Calculated properties

Compound; Space group; experiment; Method; Result
Ga3Ge2As3H4Cl4; P3m1; -; r2SCAN with independent particles and HSE06's gap, at long wavelengths; "long-wave birefringence by independent particles 0.465; long-wave refractive index by independent particles 2.38"
rhombohedral Ba2ZrSbO6; R3, rhombohedral; -; r2SCAN with independent particles and HSE06's gap, at long wavelengths; "long-wave birefringence by independent particles 0.025; long-wave refractive index by independent particles 2.13"
orthorhombic ZnSn2O3; Cmc2_1, orthorhombic; -; r2SCAN with independent particles and HSE06's gap, at long wavelengths; "long-wave birefringence by independent particles 0.018; long-wave refractive index by independent particles 2.21"
monoclinic dysprosium disulfide; P2_1/c, monoclinic; -; r2SCAN+rVV10 with independent particles and HSE06's gap, at long wavelengths; "long-wave birefringence by independent particles 0.511; long-wave refractive index by independent particles 2.92"
hexagonal Rb2Te2; P6_3/mmc, hexagonal; -; r2SCAN+rVV10 with independent particles and HSE06's gap, at long wavelengths; "long-wave birefringence by independent particles 0.468; long-wave refractive index by independent particles 2.11"
orthorhombic ordered Cd0.5Zn0.5As2; F222, orthorhombic; -; r2SCAN with independent particles and HSE06's gap, at long wavelengths; "long-wave birefringence by independent particles 0.097; long-wave refractive index by independent particles 3.60"
YZr3Rh3PtSb4; R3m; -; r2SCAN with independent particles and HSE06's gap, at long wavelengths; "long-wave birefringence by independent particles 0.015; long-wave refractive index by independent particles 3.83"
orthorhombic barium cuprate; Cmcm, orthorhombic; -; r2SCAN+U with independent particles and r2SCAN+U's gap, at long wavelengths; "long-wave birefringence by independent particles 0.212; long-wave refractive index by independent particles 2.19"
triclinic Mg2AsI6Br; P-1, triclinic; -; r2SCAN with independent particles and HSE06's gap, at long wavelengths; "long-wave birefringence by independent particles 0.150; long-wave refractive index by independent particles 2.21"
orthorhombic KUS3; Pnma, orthorhombic; -; r2SCAN with independent particles and HSE06's gap, at long wavelengths; "long-wave birefringence by independent particles 0.149; long-wave refractive index by independent particles 2.34"
YSiHBrF3; P2/m; -; r2SCAN with independent particles and HSE06's gap, at long wavelengths; "long-wave birefringence by independent particles 0.185; long-wave refractive index by independent particles 1.70"
orthorhombic titanium sesquioxide; Immm, orthorhombic; -; r2SCAN+U with independent particles and r2SCAN+U's gap, at long wavelengths; "long-wave birefringence by independent particles 0.063; long-wave refractive index by independent particles 2.31"
rhombohedral FeMoO3; R32, rhombohedral; -; r2SCAN+U with independent particles and r2SCAN+U's gap, at long wavelengths; "long-wave birefringence by independent particles 0.085; long-wave refractive index by independent particles 2.59"
fergusonite lanthanum niobate; C2/c, monoclinic; refractive index 2.187 (fergusonite, single crystal, greatest principal value); r2SCAN with independent particles and HSE06's gap, at long wavelengths; "long-wave birefringence by independent particles 0.081; long-wave refractive index by independent particles 2.08"
LiLaGaNbN4; P31; -; r2SCAN with independent particles and HSE06's gap, at long wavelengths; "long-wave birefringence by independent particles 0.006; long-wave refractive index by independent particles 2.48"
rhombohedral HfMo6S8; R-3, rhombohedral; -; an independent-particle absorption spectrum (r2SCAN, shifted to HSE06's gap); "long-wave birefringence by independent particles 0.524; spread of the onset of absorption between polarisations 0.00 eV; long-wave refractive index by independent particles 4.49; electronic permittivity by independent particles 20.12; limiting solar efficiency of a film 100 nm thick 25.9 %; calculated height of the onset of absorption above the band gap 0.10 eV"
triclinic ordered GeSe0.75S0.25; P-1, triclinic; -; r2SCAN+D4 with independent particles and HSE06's gap, at long wavelengths; "long-wave birefringence by independent particles 0.077; long-wave refractive index by independent particles 3.39"
rhombohedral ZrVO3; R3c, rhombohedral; -; r2SCAN+U with independent particles and r2SCAN+U's gap, at long wavelengths; "long-wave birefringence by independent particles 0.062; long-wave refractive index by independent particles 2.41"
SnNbO4; Cm; -; r2SCAN+rVV10 with independent particles and HSE06's gap, at long wavelengths; "long-wave birefringence by independent particles 0.031; long-wave refractive index by independent particles 2.34"
sillenite Bi12GeO20; -; refractive index 2.5476 (sillenite, single crystal, at 632.8 nm); r2SCAN with independent particles and HSE06's gap, at long wavelengths; "long-wave birefringence by independent particles 0.000; long-wave refractive index by independent particles 2.30"
W15Te6Se10S14; Cm; -; r2SCAN with independent particles and HSE06's gap, at long wavelengths; "long-wave birefringence by independent particles 0.531; long-wave refractive index by independent particles 3.55"
MgSiTe5; I-4; -; r2SCAN+rVV10 with independent particles and HSE06's gap, at long wavelengths; "long-wave birefringence by independent particles 0.952; long-wave refractive index by independent particles 3.49"
Ga5As5H5IBr4; Pmn21; -; r2SCAN+rVV10 with independent particles and HSE06's gap, at long wavelengths; "long-wave birefringence by independent particles 0.181; long-wave refractive index by independent particles 2.30"
monoclinic CaLaTiWO6; Pc, monoclinic; -; r2SCAN+U with independent particles and r2SCAN+U's gap, at long wavelengths; "long-wave birefringence by independent particles 0.030; long-wave refractive index by independent particles 2.56"